When the (100) surface of Pt2SnSi (Pmn21) (7.2 Å film) is calculated with r2SCAN meta-GGA, the E$_{vac}$ − E$_{F}$ is 4.69 eV.

When an isolated sheet of HfSnTe₃S (Pm, #6) (1 monolayer) is calculated with DFT-LDA (remark: doubtful), the E$_{vac}$ − E$_{F}$ is 5.49 eV.

When the (010) face of orthorhombic nickel germanide (Pnma) (6.9 Å thick film) is calculated with GGA-PBEsol, the E$_{vac}$ − E$_{F}$ is 4.67 eV.

When the (111) face of L12 Au$_{3}$Li (11.5 Å thick film) is calculated with PW91, the E$_{vac}$ − E$_{F}$ is 4.69 eV.

We ran r2SCAN meta-GGA on a sheet of FeI2 (P-3m1) (2 layers) (remark: not the ground state) and found that its E$_{vac}$ − E$_{F}$ is 4.99 eV.

We ran GGA-PBEsol on the (110) surface of RuRh2CoAl4 (P4mm) (4.2 Å film) and found that its E$_{vac}$ − E$_{F}$ is 4.84 eV.

We ran DFT-LDA on a two-dimensional (2D) nanosheet of TaSnS$_{2}$Se$_{2}$ (Pm) (number of layers: 1) (remark: doubtful) and found that its E$_{vac}$ − E$_{F}$ is 5.54 eV.

When the (100) face of ZrCuSi$_{2}$ (P4/nmm) (3.7 Å thick film) is calculated with RPBE, the E$_{vac}$ − E$_{F}$ is 4.47 eV.

We ran PBE+rVV10L on the (001) face of Li$_{4}$RhH$_{4}$ (I4/m) (8.1 Å thick film) and found that its E$_{vac}$ − E$_{F}$ is 3.17 eV.

We ran DFT-LDA on a neutral vacant Te site ($\mathrm{Vac_{Te}}$) in a sheet of HfTe$_{2}$ (hafnium ditelluride) (simulation box of 36 atoms) and found that its E$_{vac}$ − E$_{F}$ is 4.85 eV.

We ran r2SCAN meta-GGA on a (100) slab of CaPd$_{2}$As$_{2}$ (about 9 Å thick, orientation given in the ordered crystal's axes, with phosphorus in place of the outermost arsenic) and found that its E$_{vac}$ − E$_{F}$ is 4.02 eV.

When the (110) face of MnCoB$_{4}$ (Pmm2) (9.4 Å thick film) is calculated with DFT-LDA (remark: doubtful), the E$_{vac}$ − E$_{F}$ is 5.41 eV.

We ran AM05 on the (001) face of Au$_{2}$Ni$_{3}$Sn$_{2}$ (C2/m) (5.0 Å thick film) and found that its E$_{vac}$ − E$_{F}$ is 4.15 eV.

We ran vdW-DF-C09 on the (110) face of vacancy-ordered double perovskite cesium hexachlorotungstate(IV) (3.6 Å thick film) (remark: doubtful) and found that its E$_{vac}$ − E$_{F}$ is 3.77 eV.

We ran GGA-PBE on a (110) slab of CoAl (cobalt aluminide) (~8 Å thick, outermost Al replaced by Pt) (remark: doubtful) and found that its E$_{vac}$ − E$_{F}$ is 4.59 eV.

When a S atom occupying a Br lattice site ($\mathrm{S_{Br}}$) in a sheet of Y$_{2}$C$_{2}$IBr (1 of 4 replaced) is calculated with DFT-LDA (remark: doubtful), the E$_{vac}$ − E$_{F}$ is 4.44 eV.